TiGeO4 in Cmmm, orthorhombic by HSE06 => formation energy -2.43 eV per atom
BaHfF6 (barium hexafluorohafnate) in R-3, rhombohedral by r2SCAN => formation energy -4.16 eV per atom